Formula & Symmetry & Method & Result & experimental value \\
\hline
Pd6Ag5As & Immm & DFT (r2SCAN) & volume-normalised absorption cross-section of a small spherical particle in water over 400–700 nm 22 μm²/μm³; volume-normalised absorption cross-section of a small spherical particle in water over 700–1350 nm 5.0 μm²/μm³ & - \\
Rh7Sb & Fm-3m & DFT (r2SCAN) & electric field gradient Vzz at Sb 0.00 ×10²¹ V/m² & - \\
CuO & I4/m & r2SCAN+U & E_hull 76 meV per atom; D_calc 5.76 g/cm3 & CuO (C2/c): density 6.5 g/cm³ (298 K) \\
Cm2H4Te & R-3m & DFT (r2SCAN) & hole effective mass in the ab plane 0.54 m₀; hole effective mass along the c axis 1.2 m₀ & - \\